Calculated properties

Ti₂N₂FBr, freestanding sheet, biaxial strain ε∥ = +1.5%
functional: HSE06 hybrid DFT
remark: doubtful
electron affinity: 5.6 eV

BaSn₃O₄, freestanding sheet
functional: HSE06@PBE
remark: doubtful
electron affinity: 1.1 eV

SnZnS₂, freestanding sheet
functional: HSE06@PBE
remark: doubtful
electron affinity: 4.1 eV

PbPSe₃, freestanding sheet, at the lattice parameters of PbPTe₃
functional: r2SCAN meta-GGA
remark: doubtful
electron affinity: 4.7 eV

PbSO₄, freestanding sheet
functional: revPBE
electron affinity: 3.0 eV

HfSe₂, freestanding sheet, biaxial strain ε∥ = +4%
functional: PBE+SOC
electron affinity: 4.8 eV

SnPtS₄, freestanding sheet
functional: WC
electron affinity: 4.9 eV

TlGaSeTe, freestanding sheet
functional: HSE06 hybrid DFT
remark: doubtful
electron affinity: 4.6 eV

YInTe₂Cl₂, freestanding sheet
functional: HSE06@PBE
remark: doubtful
electron affinity: 3.5 eV

GaP, sheet
functional: HSE06 hybrid DFT
electron affinity: 3.6 eV

Zn₃NiBr₈, freestanding sheet
functional: GGA-PBEsol
electron affinity: 5.4 eV

GeO, freestanding sheet
functional: HSE06 hybrid DFT
electron affinity: 3.0 eV

Sn2SSe3, sheet
functional: HSE06@PBE
remark: doubtful
electron affinity: 5.0 eV

AlNbAs₂Br₂, freestanding sheet
functional: r2SCAN meta-GGA
remark: doubtful
electron affinity: 5.0 eV

AuBr, freestanding sheet, +3% in-plane uniaxial strain perpendicular to the shortest lattice vector
functional: WC
electron affinity: 3.2 eV

CdPb₅O₆, freestanding sheet, -0.5% in-plane uniaxial strain perpendicular to the shortest lattice vector
functional: GGA-PBEsol
electron affinity: 2.3 eV